Within r2SCAN+rVV10 on rev-vdW-DF2 geometries, an ordered monolayer of the alkyne C10H18 (R-C≡CH → RCC* + ½ H2, R = octyl) on Co(0001) (clean surface) (3.81 molecules per nm², 1 per cell) (remark: not checked against measurements; uncertain by about 0.2 μB) is found to have a change in the ferromagnetic slab's spin moment on coating of -0.4 μB per molecule.